Calculated properties

Tl6SnCl8 in R-3 by r2SCAN+rVV10 -> closest Sn–Cl contact distance 2.82 angstrom, closest Tl–Cl contact distance 3.10 angstrom
BaRh2BiSb in P21/m by r2SCAN meta-GGA -> density of states at the Fermi level 0.59 per eV per atom